Calculated properties

CaAuZn3 (space group I4mm), (100) surface, 6.1 Å film | PET-OMat-S (machine-learned potential) | surface energy σ 0.74 J m-2
ScCoGe (space group P-62m), (10-10) surface, 5.5 Å film | HSE12s (remark: doubtful: it includes the strain energy of another functional's geometry) | surface energy σ 0.51 J m-2
Ni₆Zn₂C (space group Fm3̄m), Al incorporated on the Zn sublattice (AlZn), 1 out of 8 | r2SCAN meta-GGA (remark: doubtful) | ΔE_sub -0.99 eV
CuAl2-type Ta₂Ni(100) surface, film 9.2 angstroms in thickness | DFT (PBEsol) | surface energy σ 3.06 J m-2
B2 YIn (space group Pm3̄m), Ta incorporated on the Y sublattice (TaY), 1 out of 16 | HSEsol | mean density of states in a window of roughly ±0.4 eV centred on EF 0.523 states/eV per atom
PdNi2Ge4 (space group R-3m), Cu substituting for Ni, 1 in 8 | r2SCAN meta-GGA | unit-cell parameter a 3.824 angstrom | c lattice constant 25.40 angstrom | mean dopant-site bond length (CN = 8) 2.502 angstrom | ΔV/V (per-atom volumes) 0.835 %
Hf₃Te₂ (space group I4/mmm), Al incorporated on the Hf sublattice (AlHf) (10-fold site), 16.7% Al doping | DFT-LDA | mean density of states in a window of roughly ±0.4 eV centred on EF 0.578 states/eV per atom
Y₂Co₂In (space group P4/mbm) | DFT-LDA | mean density of states in a window of roughly ±0.4 eV centred on EF 1.000 states/eV per atom | spin polarization around the Fermi energy -9.39 %
LiNbO₃ (space group Pm), N incorporated on the O sublattice (NO) (2-fold site), 1 out of 18 | DFT-LDA (remark: doubtful: it includes the strain energy of another functional's geometry) | ΔE_sub 5.62 eV
Ga₄Al₂BP₇ (space group R3m), Cd incorporated on the Ga sublattice (CdGa) (site 4 of 4), 1 out of 16 | r2SCAN+rVV10 (remark: doubtful: the moment doesn't fit the electron count, so bands are partly filled on this k-mesh) | net magnetic moment of the simulation cell (spin only) 0.556 Bohr magnetons | maximum local spin moment 0.097 Bohr magnetons
SiN2 (space group Pa-3), Pt substituting for Si, 12.5% Pt | HSE06 hybrid DFT | unit-cell parameter a 4.477 angstrom | mean dopant-site bond length (CN = 6) 2.007 angstrom | ΔV/V (per-atom volumes) 3.953 %
PdAuSnSb (space group P3m1) | DFT-LDA | mean density of states in a window of roughly ±0.2 eV centred on EF 0.404 states/eV per atom | avg. Fermi velocity vF 8.607 10⁵ m/s